Calculations on TiAu2 in I4/mmm, tetragonal ((100) in-plane biaxial strain of +2.4%) with DFT-LDA yield a magnetic moment of 0.1 Bohr magnetons per atom. Calculations on Fe2RuGa3 in P4/mmm, tetragonal with DFT (PBEsol) yield a magnetic moment of 0.3 Bohr magnetons per atom. With r2SCAN+D3(BJ)-ATM, we obtain for Mg2Sc2MoWO8 in C2/m (+1.5% uniaxial strain along [010]) (remark: not the ground state) a magnetic moment of 0.0 Bohr magnetons per atom. Calculations on TiReS3Se in P3m1 with DFT (PBEsol) yield a magnetic moment of 0.1 Bohr magnetons per atom.